InGeS3 in P-31m was studied in r²SCAN + SOC, where its equilibrium electron-hole pair density of the undoped crystal at 900 K equals 8.1e+15 cm⁻³.